At the r²SCAN level, MgNbRhZn (F-43m) shows an average volume per atom of 15.3 Å3/atom.
According to r²SCAN, BaPtSb (P213) has a shear modulus μ of 16 GPa and a Young's modulus of 45 GPa.
At the r²SCAN level, the epsilon-Cu3Sn (0 0 1) surface (Pmmn) shows a surface formation energy of 0.89 J/m².
According to HSE06+D3, GaPHCl (P-3m1) has an average volume per atom of 20.2 Å3/atom.